First-principles data

At the r2SCAN + T-matrix and Boltzmann transport level, Al(i) in beta-silicon nitride (P63/m, hexagonal) (+3 charge state, 1 × 10²⁰ defects per cm³, excluding scattering by free carriers, isotropic average) (remark: this method missed its lab check on dopants that give free carriers; the defect's scattering is probably a little low; this method makes the pure crystal's conductivity far too high) shows an additional thermal resistivity at room temperature of 3.8 m K/kW.